BaSiN2 (space group Cmce, No. 64) by r²SCAN+U ΔSCF, scaled to measurement => position of the lowest-energy 4f-5d absorption band of trivalent cerium 3.11 eV, emission energy Eem of the 5d → 4f transition of Ce³⁺ 2.38 eV